Calculated properties

formula  symmetry  system  method  distance from the B atom to its nearest neighbour, Zr (charge -3) [Å]  displacement of the B atom from the lattice site (charge -3) [Å]
ordered Hf0.5Zr0.5O2  P2_1  B_O center, chemically ordered alloy, host site 2a with 2 Zr/1 Hf/1 O coordination, d_avg = 2.21 Å  HSE06  2.11  0.42